At the r²SCAN+rVV10 level, Si<sub>2</sub>Cl<sub>6</sub> adsorbate on a bare α-Al<sub>2</sub>O<sub>3</sub>(0001) slab (coverage 0.73 per nm², intact) (remark: at best metastable, as a reacted form is lower in r2SCAN+rVV10) shows a d<sub>min</sub>(Cl_ads-Al_surf) of 2.50 Å, a largest change in Si-Cl bond length on adsorption of 0.054 Å and a largest change in Si–Si bond distance upon adsorption of 0.043 Å.
According to rev-vdW-DF2, Al(CH<sub>3</sub>)<sub>2</sub>ClI adsorbed at the Al-terminated γ-TiAl(110) surface has a d<sub>min</sub>(Cl–Al), adsorbate Cl to surface Al of 2.42 Å, a d<sub>min</sub>(I–Al), adsorbate I to surface Al of 2.81 Å, an Al–C bond distance in the adsorbate of 1.96 Å, an Al–Cl bond distance in the adsorbate of 2.31 Å and an Al–I bond distance in the adsorbate of 2.72 Å.
According to rev-vdW-DF2, CH<sub>3</sub>Cl(ads) on NiAl(110) with Al/Ni termination has a d<sub>min</sub>(Cl–Al), adsorbate Cl to surface Al of 2.83 Å, a C–H bond distance in the adsorbate of 1.09 Å and a C–Cl bond distance in the adsorbate of 1.80 Å.